Computed values

- gallium zinc oxide (amorphous, 1 Ga per 2 Zn), O atom (bonded to 1 Ga and 2 Zn; 2.75 Å from the defect) at an O vacancy (charge 0; the missing O was bonded to 2 Ga and 1 Zn; nearest metals Ga at 1.5 Å, Ga at 1.6 Å, Zn at 2.0 Å, Zn at 2.7 Å and Zn at 3.6 Å): r2SCAN (remark: not checked against measurements; a learned potential made the glass; with the core hole its sign may differ) initial-state ΔBE(O 1s) vs. the O mean in the defect-free film -0.53 eV, initial-state O 1s core-level shift (CLS) from the same atom's binding energy in the pristine structure -0.03 eV
- amorphous InGaZnO4 of low density (4.75 g/cm³), O atom (bonded to 1 In, 1 Ga and 1 Zn; to 1 In, 1 Ga and 2 Zn without the defect; 1.49 Å from the defect) at an O vacancy holding one H (charge +1; as H on metal; the missing O was bonded to 2 In and 1 Ga; nearest metals Ga at 1.9 Å, In at 2.4 Å, In at 2.9 Å, Zn at 3.3 Å and Zn at 4.0 Å): r2SCAN (remark: not checked against measurements; a learned potential made the glass; without the cell's charged background, about 0.2 eV higher per unit of positive charge; with the core hole its sign may differ) initial-state ΔBE(O 1s) vs. the O mean in the defect-free film 0.20 eV, initial-state O 1s core-level shift (CLS) from the same atom's binding energy in the pristine structure 0.35 eV
- amorphous In-Ga-Zn-O (In:Ga:Zn = 1:2:1), O atom (bonded to 4 Zn; to 3 Zn without the defect; 2.99 Å from the defect) at an O vacancy holding one H (charge -1; as H on metal; the missing O was bonded to 1 In, 2 Ga and 1 Zn; nearest metals Zn at 1.8 Å, In at 2.2 Å, Ga at 2.4 Å, Ga at 3.1 Å and Zn at 3.4 Å): r2SCAN (remark: not checked against measurements; a learned potential made the glass; it may ionize in a larger cell; metals trap two of the electrons, and in HSE06 such forms are almost never as stable as charge +1; without the cell's charged background, about 0.2 eV higher per unit of positive charge; with the core hole its sign may differ) initial-state ΔBE(O 1s) vs. the O mean in the defect-free film -0.21 eV, initial-state O 1s core-level shift (CLS) from the same atom's binding energy in the pristine structure 0.51 eV
- amorphous In-Ga-Zn-O (In:Ga:Zn = 5:1:6), O atom (bonded to 1 In, 1 Ga and 2 Zn; 2.87 Å from the defect) at interstitial H (charge -1; as H on metal; nearest metals Zn at 1.6 Å, In at 2.0 Å, Zn at 3.0 Å, Ga at 3.1 Å and Zn at 3.2 Å): r2SCAN (remark: not checked against measurements; a learned potential made the glass; usually not the lowest form at this charge; without the cell's charged background, about 0.2 eV higher per unit of positive charge; with the core hole its sign may differ) initial-state ΔBE(O 1s) vs. the O mean in the defect-free film 0.04 eV, initial-state O 1s core-level shift (CLS) from the same atom's binding energy in the pristine structure -0.03 eV
- amorphous In-Ga-Zn oxide (In:Ga:Zn = 1:1:2), O atom (bonded to 1 Ga and 2 Zn; 3.25 Å from the defect) at an O vacancy (charge +2; the missing O was bonded to 1 In, 1 Ga and 2 Zn; nearest metals Zn at 1.8 Å, In at 2.3 Å, Zn at 2.5 Å, Zn at 3.0 Å and Ga at 3.1 Å): r2SCAN (remark: not checked against measurements; a learned potential made the glass; includes a lasting rearrangement of the glass; without the cell's charged background, about 0.2 eV higher per unit of positive charge; with the core hole its sign may differ) initial-state ΔBE(O 1s) vs. the O mean in the defect-free film -0.39 eV, initial-state O 1s core-level shift (CLS) from the same atom's binding energy in the pristine structure -0.04 eV
- amorphous-phase In2O3, O atom (bonded to 4 In; 3.52 Å from the defect) at interstitial H (charge +1; as a hydroxyl; nearest metals In at 2.5 Å, In at 2.6 Å, In at 2.9 Å, In at 3.1 Å and In at 3.3 Å): r2SCAN (remark: not checked against measurements; a learned potential made the glass; the structure isn't a minimum in HSE06; without the cell's charged background, about 0.2 eV higher per unit of positive charge; with the core hole its sign may differ) initial-state ΔBE(O 1s) vs. the O mean in the defect-free film 0.51 eV, initial-state O 1s core-level shift (CLS) from the same atom's binding energy in the pristine structure 0.26 eV
- amorphous In-Ga-Zn oxide (In:Ga:Zn = 1:1:4), O atom (bonded to 1 In and 3 Zn; 3.89 Å from the defect) at interstitial H (charge +1; as a hydroxyl; nearest metals Zn at 2.5 Å, In at 2.6 Å, Ga at 2.7 Å, In at 2.8 Å and Zn at 2.9 Å): r2SCAN (remark: not checked against measurements; a learned potential made the glass; without the cell's charged background, about 0.2 eV higher per unit of positive charge; with the core hole its sign may differ) initial-state ΔBE(O 1s) vs. the O mean in the defect-free film -0.17 eV, initial-state O 1s core-level shift (CLS) from the same atom's binding energy in the pristine structure -0.02 eV
- amorphous In-Ga oxide (In:Ga = 3:1), O atom (bonded to 4 In; 3.27 Å from the defect) at an O vacancy holding two H (charge +2; as one H on metal and a hydroxyl; the missing O was bonded to 3 In; nearest metals In at 1.8 Å, In at 2.2 Å, In at 2.3 Å, In at 3.7 Å and In at 3.7 Å): r2SCAN (remark: not checked against measurements; a learned potential made the glass; without the cell's charged background, about 0.2 eV higher per unit of positive charge; with the core hole its sign may differ) initial-state ΔBE(O 1s) vs. the O mean in the defect-free film 0.43 eV, initial-state O 1s core-level shift (CLS) from the same atom's binding energy in the pristine structure 0.29 eV
- amorphous In-Ga-Zn-O (In:Ga:Zn = 4:1:1), O atom (bonded to 4 In; 2.07 Å from the defect) at interstitial H (charge -1; as a hydroxyl; nearest metals In at 2.4 Å, In at 2.5 Å, In at 2.8 Å, In at 2.9 Å and In at 2.9 Å): r2SCAN (remark: not checked against measurements; a learned potential made the glass; it may ionize in a larger cell; metals trap two of the electrons, and in HSE06 such forms are almost never as stable as charge +1; includes a lasting rearrangement of the glass; without the cell's charged background, about 0.2 eV higher per unit of positive charge; with the core hole its sign may differ) initial-state ΔBE(O 1s) vs. the O mean in the defect-free film 0.04 eV, initial-state O 1s core-level shift (CLS) from the same atom's binding energy in the pristine structure -0.09 eV
- amorphous In-Ga-Zn-O (In:Ga:Zn = 5:1:3), O atom (bonded to 2 In and 2 Zn; 3.29 Å from the defect) at an O vacancy (charge +2; the missing O was bonded to 3 In and 1 Ga; nearest metals In at 2.3 Å, In at 2.3 Å, Ga at 2.5 Å, In at 2.6 Å and In at 3.4 Å): r2SCAN (remark: not checked against measurements; a learned potential made the glass; without the cell's charged background, about 0.2 eV higher per unit of positive charge; with the core hole its sign may differ) initial-state ΔBE(O 1s) vs. the O mean in the defect-free film -0.03 eV, initial-state O 1s core-level shift (CLS) from the same atom's binding energy in the pristine structure 0.16 eV
- indium gallium oxide (amorphous, 1 In per 5 Ga), O atom (neighbours Ga at 1.85 Å (which has 4 O), Ga at 1.94 Å (6 O), Ga at 1.96 Å (5 O); 3.19 Å from the defect) at an O vacancy holding one H (charge +1; as H on metal; the missing O was bonded to 1 In and 3 Ga; nearest metals Ga at 2.0 Å, In at 2.3 Å, Ga at 2.4 Å, Ga at 2.9 Å and In at 3.6 Å): r2SCAN (remark: not checked against measurements; a learned potential made the glass; without the cell's charged background, about 0.2 eV higher per unit of positive charge; with the core hole its sign may differ) initial-state ΔBE(O 1s) vs. the O mean in the defect-free film 0.32 eV, initial-state O 1s core-level shift (CLS) from the same atom's binding energy in the pristine structure -0.34 eV
- indium zinc oxide (amorphous, 1 In per 5 Zn), O atom (bonded to 3 In and 1 Zn; 3.51 Å from the defect) at an O vacancy (charge 0; the missing O was bonded to 1 In and 3 Zn; nearest metals Zn at 1.6 Å, Zn at 1.7 Å, In at 2.2 Å, Zn at 2.6 Å and Zn at 3.1 Å): r2SCAN (remark: not checked against measurements; a learned potential made the glass; with the core hole its sign may differ) initial-state ΔBE(O 1s) vs. the O mean in the defect-free film -0.13 eV, initial-state O 1s core-level shift (CLS) from the same atom's binding energy in the pristine structure -0.12 eV